Computed values

With PBEsol, we obtain for Co₆Cu (R3̄m, rhombohedral) (ε_biax = +1% in the (0001) plane) a magnetic moment of 1.4 μ_B/atom.
With r2SCAN+rVV10, we obtain for AgCrTe₂ (R3m, rhombohedral) (ε_biax = +3% in the (0001) plane) a magnetic moment of 0.8 μ_B/atom.
With PBEsol+U, we obtain for Ba3PbMn4O12 (P-3m1) (remark: not the ground state) a magnetic moment of 0.6 μ_B/atom.
Calculations on BaSrRu₂O₆ (Imm2, orthorhombic) (ε_biax = +2% in the (001) plane) with r2SCAN yield a magnetic moment of 0.4 μ_B/atom.
With r2SCAN, we obtain for cubic lanthanum ferrite (remark: doubtful) a magnetic moment of 0.8 μ_B/atom. When LaFeO3 (orthorhombic perovskite, Pnma) is measured, the saturation moment per atom is 0.0088 μB (single crystal, in a saturating field, weak ferromagnetic moment of canted antiferromagnet, bulk).
With r2SCAN+rVV10, we obtain for cobalt phosphorus trisulfide (C2, monoclinic) (remark: not the ground state; doubtful) a magnetic moment of 0.0 μ_B/atom.
Calculations on MgMn₃V₄O₁₂ (Im3̄, cubic) with PBE yield a magnetic moment of 0.9 μ_B/atom.
Calculations on Co3GeSi2 (Cmmm) (+1% biaxial strain in the (010) plane) with PBEsol yield a magnetic moment of 0.3 μ_B/atom.
With r2SCAN, we obtain for VPb₃ (Pm3̄n, cubic) a magnetic moment of 0.8 μ_B/atom.
With PBE+U, we obtain for Sr₂Co₂O₅ (Cc, monoclinic) a magnetic moment of 0.0 μ_B/atom.
Calculations on Co₃Pd₂ (I4/mmm, tetragonal) (FM spin arrangement) with PBEsol yield a magnetic moment of 1.2 μ_B/atom.
With PBE, we obtain for BaMnAu₂ (P4/mmm, tetragonal) a magnetic moment of 1.0 μ_B/atom.
With PBE+U, we obtain for Li₃Fe₃NbO₈ (R3̄m, rhombohedral) a magnetic moment of 0.9 μ_B/atom.
Calculations on YAgV3O8 (P3m1) with r2SCAN yield a magnetic moment of 0.2 μ_B/atom.
With vdW-DF, we obtain for a nanosheet of MnCdCl₄ a magnetic moment of 0.8 μ_B/atom.
With PBE+U, we obtain for a sheet of Cr4S3OBr4 (+2% biaxial strain in its plane) a magnetic moment of 1.0 μ_B/atom.